Relaxed structures from a DFT study of a free-standing (210) film of 12 cation layers cut from antipolar orthorhombic (Pbca) ZrO2; indexed on a 10.1 × 5.3 × 5.1 Å cell, bare

They can include metastable forms, forms that only their symmetry keeps from distorting, and reference structures, such as a clean host or a free molecule. Many lattices were held, and may come from another functional. Learned potentials proposed many of the starting structures, and made any amorphous part.

A film (96 O and 48 Zr atoms), relaxed in r2SCAN+rVV10:
144
Lattice="5.0853 0 0 0 14.5656 0 0 0 34.3" pbc="T T F"
O 4.605 0.882 7.022
O 5.076 3.74 6.999
O 3.026 8.165 7.021
O 2.555 11.023 6.999
O 2.444 3.538 7.072
O 0.102 10.821 7.071
Zr 1.25 5.281 7.397
Zr 1.296 12.563 7.396
Zr 1.164 1.929 7.454
O 0.501 7.221 7.52
Zr 1.382 9.212 7.454
O 2.044 14.504 7.519
O 3.104 5.679 8.222
O 4.527 12.962 8.221
Zr 3.77 3.723 8.68
Zr 3.861 11.006 8.68
Zr 3.824 0.268 8.762
Zr 3.806 7.55 8.762
O 2.533 1.991 9.101
O 0.013 9.274 9.1
O 0.013 2.057 9.194
O 0.57 4.864 9.183
O 2.532 9.34 9.193
O 1.976 12.147 9.183
O 2.543 7.176 10.539
O 0.002 14.459 10.539
O 3.16 4.346 10.6
O 4.471 11.629 10.6
O 0.007 7.066 10.666
O 2.538 14.349 10.666
Zr 1.3 1.605 10.876
Zr 1.246 8.888 10.876
Zr 1.308 5.417 11.039
Zr 1.238 12.699 11.039
O 0.655 3.445 11.542
O 1.891 10.727 11.542
O 3.192 1.922 11.873
O 4.439 9.205 11.873
Zr 3.813 7.259 12.386
Zr 3.818 14.542 12.386
Zr 3.833 3.749 12.524
Zr 3.798 11.032 12.524
O 0.016 5.576 12.746
O 2.53 12.858 12.746
O 0.656 0.956 12.767
O 2.566 5.494 12.81
O 1.889 8.239 12.767
O 5.065 12.777 12.81
O 2.536 3.357 14.212
O 0.01 10.639 14.212
O 3.203 0.577 14.256
O 5.077 3.261 14.296
O 4.429 7.86 14.256
O 2.554 10.543 14.296
Zr 1.257 5.087 14.49
Zr 1.29 12.37 14.49
Zr 1.293 1.583 14.62
Zr 1.254 8.865 14.62
O 1.884 6.91 15.175
O 0.663 14.193 15.175
O 4.431 5.397 15.496
O 3.201 12.68 15.496
Zr 3.8 3.443 16.04
Zr 3.831 10.725 16.04
Zr 3.799 7.22 16.181
Zr 3.833 14.503 16.181
O 2.555 1.675 16.444
O 0.014 1.763 16.365
O 1.885 4.444 16.406
O 2.532 9.046 16.366
O 5.077 8.958 16.444
O 0.661 11.727 16.406
O 4.428 4.059 17.894
O 2.556 6.74 17.934
O 0.012 6.828 17.856
O 3.204 11.341 17.894
O 5.076 14.023 17.934
O 2.535 14.11 17.856
Zr 1.257 1.283 18.119
Zr 1.289 8.565 18.12
Zr 1.258 5.06 18.26
Zr 1.289 12.343 18.26
O 1.888 3.105 18.804
O 0.658 10.388 18.804
O 4.426 1.593 19.125
O 3.205 8.875 19.125
Zr 3.835 6.921 19.68
Zr 3.797 14.203 19.68
Zr 3.799 3.416 19.81
Zr 3.832 10.699 19.81
O 1.887 0.643 20.044
O 2.535 5.242 20.004
O 0.66 7.925 20.045
O 0.012 12.525 20.004
O 5.079 5.146 20.088
O 2.553 12.429 20.088
O 4.433 0.264 21.533
O 0.024 3.008 21.49
O 3.2 7.546 21.533
O 2.523 10.291 21.49
O 2.559 2.927 21.554
O 5.073 10.21 21.554
Zr 1.291 4.753 21.776
Zr 1.256 12.036 21.775
Zr 1.271 1.244 21.914
Zr 1.276 8.526 21.914
O 0.65 6.581 22.427
O 1.896 13.864 22.426
O 3.198 5.058 22.758
O 4.434 12.341 22.758
Zr 3.851 3.085 23.261
Zr 3.781 10.368 23.261
Zr 3.843 6.897 23.424
Zr 3.789 14.18 23.424
O 2.55 1.436 23.634
O 5.082 8.719 23.634
O 0.618 4.156 23.7
O 1.929 11.439 23.7
O 0.001 1.327 23.761
O 2.546 8.609 23.761
O 3.113 3.638 25.117
O 2.557 6.445 25.106
O 4.519 10.921 25.117
O 5.076 13.727 25.106
O 5.076 6.512 25.2
O 2.556 13.794 25.199
Zr 1.264 0.951 25.537
Zr 1.282 8.234 25.538
Zr 1.228 4.778 25.62
Zr 1.319 12.061 25.62
O 0.563 2.822 26.079
O 1.985 10.105 26.079
O 3.045 1.281 26.781
Zr 3.707 6.573 26.846
O 4.588 8.564 26.781
Zr 3.925 13.856 26.846
Zr 3.794 3.222 26.904
Zr 3.839 10.504 26.904
O 4.987 4.964 27.228
O 2.645 12.247 27.228
O 0.484 0.337 27.278
O 2.534 4.762 27.301
O 2.063 7.62 27.279
O 0.013 12.045 27.301
